We ran r2SCAN on a near-interface V_Si-H defect at SiO2 on the polar faces of 4H-SiC (0.7 Å into the 4H-SiC from its (0001) silicon-face interface with SiO2 (interface 1)) (remark: one site in one model; this method missed its lab check) and found that its C–H interatomic distance, q = 0 is 1.096 Å, its harmonic C-H stretch frequency at charge 0 is 3006 1/cm, its anharmonic C-H stretch wavenumber, charge state 0 is 2861 1/cm, its harmonic C-D stretch wavenumber at charge state 0 is 2207 1/cm and its anharmonic fundamental C–²H stretch wavenumber, charge state 0 is 2129 1/cm. When C on N's site with added H near the interface of Si3N4 on the polar faces of GaN (6.0 Å into the GaN from its (000-1) nitrogen-face interface with Si3N4 (interface 2)) is calculated with r2SCAN (remark: one site in one model; this method missed its lab check), the C–H interatomic distance, q = 0 is 1.096 Å, the harmonic C-H stretch frequency at charge 0 is 2999 1/cm, the anharmonic C-H stretch wavenumber, charge state 0 is 2866 1/cm, the harmonic C-D stretch wavenumber at charge state 0 is 2202 1/cm and the anharmonic fundamental C–²H stretch wavenumber, charge state 0 is 2130 1/cm.